Simulation summary

Crystal & Symmetry & System & Theory & Remark & Position of the first maximum in the first derivative of the full-core-hole Fe K-edge XAS spectrum [eV] & Position of the first Fe K-edge XANES peak (full core hole) [eV] & Position of the iron K-edge absorption maximum in the full core-hole (FCH) approximation [eV] \\
\hline
Zr-Nb-Fe compound ZrNb$_3$Fe$_8$ & P$\bar{4}$m2 & element: Fe, hole: whole & r²SCAN, with a whole hole & may be 1 to 2 eV off in a magnet with no gap & 7117.4 & 7129.7 & 7129.7 \\